According to hybrid DFT (HSE06), Mo at an interstitial site in ferroelectric lithium niobate (space group No. 161) (each chemical potential set to the energy per atom of the pure element) (remark: a lower state may be missing; an unsure finite-size correction; the guest may have taken a host atom's site; a hybrid suits this metal reservoir poorly; not checked against measurements) has a midgap formation energy of -2.57 eV. At the DFT (r2SCAN) level, an O atom (bonded to 2 In and 2 Zn; 2.90 Å from the defect) at an O vacancy holding two H (charge 0; as two H on metals; the missing O was bonded to 2 In and 2 Zn; nearest metals In at 2.0 Å, Zn at 2.1 Å, Zn at 2.2 Å, In at 2.9 Å and Ga at 3.1 Å) in amorphous phase of In-Ga-Zn-O with 1:1:4 cation stoichiometry (remark: such values missed their lab check; a learned potential made the glass) shows a ¹⁷O QCC (C_Q) of -3.66 MHz and a quadrupolar asymmetry parameter ηQ of 0.74. At the r²SCAN+rVV10 level, an isolated slab with 6 metal-atom layers built from bulk P42/nmc Hf0.5Zr0.5O2 in the (001) orientation (indices defined for lattice constants 3.6, 3.6, 5.2 Å, hafnium and zirconium occupying alternate planes, double-sided adsorption with 1 HF per side in a 26 Å² cell) (remark: not checked against measurements; the film left that phase as it relaxed, and what it became depends on the search; sensitive to the arrangement of H) shows an average bond length d of OH with 2 cation neighbors on the higher-vacuum-level side of 2.15 Å and a mean Bader charge on OH coordinated to 2 cations on the higher-vacuum-level side of -0.68 e. According to hybrid DFT (HSE06), Sn migration by the vacancy mechanism in zinc-blende AlAs (space group F-43m) (path: the lowest for long-range travel, on Al's site, paired with a vacancy of Al, charge -2) (remark: not checked against measurements) has a migration energy of 1.96 eV. At the PBEsol ΔSCF on r²SCAN+rVV10 geometries level, a surface N atom (bonded to 2 H and Si, and to Al of the adsorbate; donating an H bond to N; 0.4 Å below the adsorbate-free surface's top heavy atom) beside the adsorbed product of the step N-H* + AlCl3 → N-AlCl2* + HCl on α-cristobalite SiO2(101) with 4.9 NH2 per nm² (coverage 0.61 per nm²) (remark: its lab check passed, but had no case like this; one of several forms of this termination; the surface is metastable, as it has a lower form; the product may have lower forms) shows a N 1s core-level binding energy (CLBE, from the surface's pre-adsorption vacuum level, aligned to one measured peak) of 404.40 eV. At the DFT (r2SCAN) level, an H atom (of a hydroxyl; nearest O at 0.994 and 1.62 Å; its O has Ga at 1.91 Å (which has 4 O), Ga at 2.27 Å (6 O), In at 2.59 Å (6 O)) at an O vacancy holding two H (charge +2; as one H on metal and a hydroxyl; the missing O was bonded to 2 In and 1 Ga; nearest metals Ga at 1.9 Å, In at 2.3 Å, In at 2.4 Å, In at 3.4 Å and Ga at 3.5 Å) in amorphous In-Ga oxide (In:Ga = 1:2) (remark: such values missed their lab check, which had only other elements; a learned potential made the glass; includes a lasting rearrangement of the glass) shows a nuclear quadrupole coupling constant C_Q of ²H of 0.206 MHz and a quadrupolar asymmetry parameter ηQ of 0.10. According to DFT (r2SCAN), a near-interface Ga vacancy, SiO2 on the polar faces of Al0.25Ga0.75N (3.9 Å into the Al0.25Ga0.75N from interface 2, the N face, (000-1), of Al0.25Ga0.75N against SiO2, at a site bonded to 4 N, Fermi level at the VBM of Al0.25Ga0.75N, against α-Ga) (remark: one site in one model; not checked against measurements) has a formation energy (q = 0) of 7.42 eV and a formation energy (q = -1) of 8.44 eV. At the DFT (r2SCAN) level, Cr on Si's site at the 90° Shockley partial in Si (space group Fd-3m) (Burgers vector 1/6⟨112⟩, line along ⟨110⟩, glide plane (111), core structure: glide set, with the single-period reconstruction, one defect per 15.4 Å of line) (remark: this method missed its lab check) shows a dislocation binding energy with the Fermi level at the middle of the band gap, positive if attractive, defect charge 0 in the bulk and -1 at the dislocation core of 1.14 eV, a segregation energy to the dislocation for charge state 0, sign chosen so that positive means attraction of 1.02 eV and a segregation energy to the dislocation for charge state -1, sign chosen so that positive means attraction of 1.52 eV.